Calculated properties

Compound	Case	Theory	Remark	Effective correlation energy U_eff at charge state +1 [eV]
V_C close to the interface between nitrided SiO2 and the polar faces of 4H-SiC	3.2 Å into the 4H-SiC from interface 2, the C face, (000-1), of 4H-SiC against nitrided SiO2, at a site bonded to 4 Si	HSE06 hybrid DFT	one site in one model; includes a wider rearrangement of the stack; the carrier is trapped on other atoms nearby; involves a charge that breaks a bond of the interface's own; not converged with the cell's size; this method missed its lab check	0.10